Computed values

PBEsol predicts that ZnCsSb (space group P6_3/mmc, hexagonal) has a second-order elastic constant C13 of 8.16 GPa, a second-order elastic constant C33 of 40.04 GPa, a second-order elastic constant C44 of 12.38 GPa, a Poisson's ratio νH in the Hill approximation of 0.228, a longitudinal wave speed cL in a polycrystal of 3.204 km/s and an aggregate shear-wave velocity VS of 1.902 km/s. PBEsol gives ordered Sn0.25Ge0.5Si0.25Se2 (space group P-4, tetragonal) a second-order elastic constant C13 of 19.56 GPa, a second-order elastic constant C33 of 34.40 GPa, a second-order elastic constant C44 of 18.95 GPa, a Poisson's ratio νH in the Hill approximation of 0.246, a longitudinal wave speed cL in a polycrystal of 2.633 km/s and an aggregate shear-wave velocity VS of 1.528 km/s.